Computed values

Nb3VSi2C2 (P3m1), on the lattice of Nb3VGa2C2 / HSE06 / N(E) within ~0.2 eV of EF 0.463 states/eV per atom